Simulation summary

PW91 run on rock-salt ZnO in Fm-3m, (001) surface, 14.9 Å film finished: calculated Eg (direct) = 2.313 eV; vs experimental value: bulk ZnO (P63mc): band gap 3.2 eV (300 K)